{"compound": "RuGe", "space_group": "No. 191", "system": "constrained to the FeGe lattice", "method": "DFT (PBEsol)", "net moment [μB per atom]": 0.00}
{"compound": "MgSm₂Y", "space_group": "No. 99", "method": "PBEsol+SOC", "net moment [μB per atom]": 3.23}
{"compound": "HfV₂SSe₅", "space_group": "No. 156", "method": "mBEEF", "net moment [μB per atom]": 0.23}
{"compound": "CoNi2Cu", "space_group": "P4/mmm", "method": "DFT (PBEsol)", "net moment [μB per atom]": 0.68}
{"compound": "Co₇Au", "space_group": "No. 225", "method": "r2SCAN meta-GGA", "net moment [μB per atom]": 1.66}
{"compound": "Sr₂MnPbTe₄", "space_group": "No. 10", "system": "constrained to the Sr₂CaPbTe₄ lattice", "method": "DFT (PBEsol)", "net moment [μB per atom]": 0.62}
{"compound": "B19 TiAu", "method": "r2SCAN+rVV10", "net moment [μB per atom]": 0.56}
{"compound": "ScNiF₆", "space_group": "No. 148", "system": "P = 6 GPa", "method": "r2SCAN+rVV10", "net moment [μB per atom]": 0.38}
{"compound": "TiAu₂", "space_group": "No. 139", "system": "biaxial ε∥ = -2.4%, (100) plane", "method": "r2SCAN+D3(BJ)", "net moment [μB per atom]": 0.16}
{"compound": "Ba₂CrVSO₅", "space_group": "No. 107", "method": "HSE06 hybrid DFT", "remark": "not the ground state", "net moment [μB per atom]": 0.30}
{"compound": "CrAl", "space_group": "No. 221", "method": "rSCAN", "remark": "not the ground state", "net moment [μB per atom]": 1.44}
{"compound": "CoAlGe", "space_group": "P4/nmm", "system": "+2% biaxial strain in the (110) plane", "method": "HSE06 hybrid DFT", "net moment [μB per atom]": 0.27}
{"compound": "VZr2Se6", "space_group": "P-31m", "method": "r2SCAN meta-GGA", "net moment [μB per atom]": 0.13}
{"compound": "Ni₂PtPd", "space_group": "No. 123", "method": "SCAN", "net moment [μB per atom]": 0.64}
{"compound": "Fe₂CoSn₃", "space_group": "No. 65", "method": "LDA (VWN)", "remark": "doubtful: the result may owe much to the strain of another method's geometry", "net moment [μB per atom]": 0.55}
{"compound": "MoCoAl₅", "space_group": "No. 123", "method": "HSE06 hybrid DFT", "net moment [μB per atom]": 0.12}
{"compound": "CrNb₂CN₂", "space_group": "No. 71", "method": "DFT (PBEsol)", "net moment [μB per atom]": 0.00}
{"compound": "Sr₂TiRuO₆", "space_group": "No. 87", "method": "DFT (PBEsol)", "net moment [μB per atom]": 0.20}
{"compound": "Ir2Ni", "space_group": "P-3m1", "method": "r2SCAN meta-GGA", "net moment [μB per atom]": 0.20}
{"compound": "YbLu₃Co₈", "space_group": "No. 115", "method": "optB88-vdW", "remark": "4f moments left out", "net moment [μB per atom]": 0.51}
{"compound": "Co2PdNi2", "space_group": "C2/m", "method": "DFT (PBEsol)", "net moment [μB per atom]": 1.02}
{"compound": "TaVPt₆", "space_group": "No. 65", "system": "biaxial ε∥ = +1.6%, (001) plane", "method": "HSE12s", "net moment [μB per atom]": 0.23}
{"compound": "Fr₂RhF₅", "space_group": "No. 123", "method": "DFT-LDA", "net moment [μB per atom]": 0.04}
{"compound": "TaVIr2O8", "space_group": "Immm", "system": "-1% biaxial strain in the (001) plane", "method": "r2SCAN+rVV10", "net moment [μB per atom]": 0.05}